DFT results

compound, symmetry, theory, DOS near EF (about ±0.4 eV) [states/eV per atom]
HfZrMo4N6, #146, BLYP, 0.422